SbNS2Cl6 [No. 71] (at 2 GPa) was studied in HSE06+D3, where its computed electronic band gap equals 2.6 eV.
ScCuTe2 [No. 166] was studied in HISS, where its computed electronic band gap equals 1.2 eV.
Within hybrid DFT (HSE06), In6AlAs2Bi5 [Cm] (on the lattice of In6AlAs2Sb5) is found to have a computed electronic band gap of 0.0 eV.
Fe2PtMn3Ni2 [No. 160] was studied in DFT (PBEsol) (remark: doubtful), where its computed electronic band gap equals 0.0 eV.